Calculated properties

NbVO5 (P21/m), (010) surface, 7.4 Å film by GGA-PBEsol -> E_vac − E_VBM 6.80 eV
SrVO3 (P21/m), (010) surface, 4.0 Å film by r²SCAN -> largest local spin magnetic moment μ_spin 0.766 μ_B
tetragonal In6Te2SeS12 (I4/m) by GGA-PBEsol -> formation enthalpy -0.38 eV/atom
monoclinic ordered In0.75Al0.25N (Pm) by r2SCAN+rVV10 -> calculated widest DOS gap near the Fermi level EF 0.635 eV, calculated energy separation between the highest filled and lowest empty states 0.635 eV